First-principles data

According to learned potential, on a structure that it relaxed and DFT didn't, a (110)-oriented B2 CuZn surface has a MLIP adsorption energy E_ads of Cl at the MLIP-relaxed geometry of -0.97 eV, a MLIP adsorption energy of OH (MLIP-relaxed structure) of -0.06 eV and an adsorption energy difference E_ads(Cl) − E_ads(OH) from MLIP relaxations of -0.91 eV.